DFT results

Within HISS+SOC, LiLu2NbO6 (space group P21/c) (+0.8% biaxial strain in the (010) plane) is found to have a theoretical min. direct gap of 6.084 eV.
hexagonal Hf₂AlC (space group P6₃/mmc, no. 194) (same cell size and shape as Ta₂AlC) was studied in r2SCAN+SOC, where its average DOS within approximately ±0.2 eV of the Fermi level equals 0.345 states/eV per atom.
Within DFT-r2SCAN, Zn4SSe2Te (space group C222) is found to have a theoretical density of 5.175 g/cm3, a mean NN distance of 2.417 Å, a unit-cell parameter a of 5.699 Å, a b of 17.15 Å, a lattice constant c of 11.41 Å and a mean distance between the zinc site and the 4 closest atoms of 2.474 Å.
Within DFT-PBEsol, orthorhombic IrB₂ (space group Pmmn, no. 59) is found to have an enthalpy of formation of -0.12 eV per atom.